Computed values

formula, symmetry, case, theory, remark, result
"unsaturated bond on a Ga atom bonded to three N atoms, close to the interface of Si3N4 on the polar faces of Al0.25Ga0.75N", -, "0.6 Å into the Al0.25Ga0.75N from interface 1, the metal face, (0001), of Al0.25Ga0.75N against Si3N4, total charge 0, reaction: Ga-H + HF → Ga-F + H2", r²SCAN+rVV10, one path at one site in one model; the bonds that change differ from those named; not checked against measurements, energy of the final configuration relative to an isolated uncharged passivated centre and one HF molecule in vacuum -0.84 eV; reaction energy from isolated reactants to isolated products -1.54 eV
amorphous In-Ga oxide (In:Ga = 3:1), -, "O atom (bonded to 3 In and 1 Ga; 3.84 Å from the defect) at interstitial H (charge -1; as a hydroxyl; nearest metals In at 2.7 Å, In at 2.7 Å, In at 2.7 Å, In at 2.8 Å and In at 2.9 Å)", HSE06 on r²SCAN geometries, "such values missed their lab check; a learned potential made the glass; it may ionize in a larger cell; metals trap two of the electrons, and in HSE06 such forms are almost never as stable as charge +1", electric quadrupole coupling constant C_Q of the O-17 nucleus -2.24 MHz
"hydrogenated amorphous silicon, with 10% H (modelled as H12Si108)", -, "reaction Si-Si + HF → Si-F + H-Si of one molecule with one Si-Si bond, at one 2.49 Å bond picked for a low transition state, with the attacked Si bonded to 4 Si, and the leaving Si to 4 Si at angles of 82°, 111° and 132° to the bond", r²SCAN+rVV10, "barely checked against measurements; a learned potential made the glass; other bonds change too; probably about 0.2 eV too low, to judge by coupled cluster on molecules; the highest of 2 saddles", ETS − E(lowest state of the molecule beside the bond) 0.80 eV
"cleavage of fluorine from surface-bound MoF4, with MoF3 and F both staying adsorbed, on Mo3Si(110) terminated by silicon", -, -, harmonic transition-state theory on rev-vdW-DF2, this method missed its lab check on barriers, "lg(k_rev/s⁻¹) at 300 °C, site-normalised, unit coverages 7.3"
ferroelectric orthorhombic HfO2, -, "indium diffusing interstitially, path: the lowest for long-range travel along one line, charge +3", r2SCAN meta-GGA, depends on the cell's size; not checked against measurements, "Em(ΔV/V0 = -1.5%, hydrostatic strain) 2.438 eV; Em(ΔV/V0 = +1.5%, hydrostatic strain) 2.390 eV; Em at +2% biaxial (001) in-plane strain 2.370 eV; hopping barrier at ε = -1% under uniaxial stress σ ∥ [100] 2.443 eV; hopping barrier at ε = +1% under uniaxial stress σ ∥ [100] 2.373 eV"
clean (0001) surface of ruthenium, -, "N atom (bonded to N, and to Ru of the surface) of intact adsorbed N2, surface coverage 0.99 nm⁻²", r²SCAN+rVV10, -, N-N bond distance 1.11 Å; bond length between adsorbate N and surface Ru 1.97 Å; vertical offset Δz from the highest non-H atom of the pre-adsorption surface 2.1 Å
single silver adatom on the silicon (100)-(2×1) surface with one hydrogen atom bonded to every dimer atom, -, -, HSE06//r²SCAN+rVV10, "the same calculation in r2SCAN+rVV10 missed its lab check on barriers; it lies within the top layers, so is no ordinary adatom", second-lowest directional hopping barrier for surface diffusion 0.486 eV
C, Fd-3m, "mercury at a substitutional site, net magnetization 2 μB (q = 0), 1 μB (q = -1)", HSE06 hybrid DFT, the spin is unsure; such values missed their lab check, "photoluminescence linewidth at 0 K for recombination of a conduction-band electron with the defect in charge state 0 0.16 eV; PL FWHM (0 K, hole capture, initial charge -1) 0.17 eV"
solid Ce(C5HMe4)3 (C5HMe4 has SMILES Cc1c(C)c(C)[cH-]c1C), -, "molecular crystal, sp. gr. R-3, Z(primitive) = 2", r²SCAN-D4//rev-vdW-DF2, "the same calculation in rev-vdW-DF2 missed its lab check on differences between like compounds; melting and decomposition are ignored; this method overstates metal-organics' vapor pressures, on average over tenfold", log10 of the vapor pressure in Pa at 25 °C -5.6; log10 of the vapor pressure in Pa at 200 °C 2.8; log10 of the vapor pressure in Pa at 250 °C 4.2; log10 of the vapor pressure in Pa at 300 °C 5.3; T_sub at a vapor pressure of 1 Torr 450 K
"dried amorphous SiO2, with strained, exposed Si and 1.4 free OH per nm²", -, "O atom (bonded to C, and to Si of the surface) of intact adsorbed acetic acid, coverage 0.69 per nm²", r²SCAN ΔSCF on r²SCAN+rVV10 geometries, "its lab check passed, but had no case like this; one small patch, and a learned potential made the glass; the surface is metastable, as it has a lower form; at best metastable, as a reacted form is lower", oxygen 1s ionisation energy referred to the adsorbate-free surface's vacuum level after calibration against a single measured line 540.07 eV; O 1s relative binding energy (substrate line set to zero) 1.90 eV; initial-state component of the O 1s binding energy shift with respect to the substrate line 1.87 eV; final-state contribution to the O 1s core-level shift relative to the substrate peak 0.03 eV
Lu3Pd4, R-3, r2SCAN structure, HSE06 + Boltzmann transport with a constant mean free path, the same calculation in r2SCAN missed its lab check; the mean Hall coefficient's sign depends on the scattering that is assumed, ordinary Hall effect (OHE) coefficient in a weak a-axis magnetic field at 295 K (negative for electrons) 2.85 ×10⁻¹⁰ m³/C; ordinary weak-field Hall coefficient at 295 K with the field along the c axis (negative for electron-like carriers) 1.11 ×10⁻¹⁰ m³/C; direction-averaged ordinary low-field Hall coefficient RH at 295 K (negative for electrons) 2.27 ×10⁻¹⁰ m³/C
Si dangling bond back-bonded to two Si and one O near the interface of the HfO2/SiO2/Si(001) stack, -, "0.6 Å into the Si from interface 1, the upper (001) face of Si against SiO2, total charge 0, reaction: Si-Cl + H2O → Si-OH + HCl", RPBE, one path at one site in one model; the bonds that change differ from those named; not checked against measurements, ΔEIS relative to a lone neutral passivated DB and H2O gas 2.52 eV; energy of the transition state with respect to a lone neutral passivated site and a free H2O molecule 3.06 eV; energy of the final configuration relative to an isolated uncharged passivated centre and one H2O molecule in vacuum -0.49 eV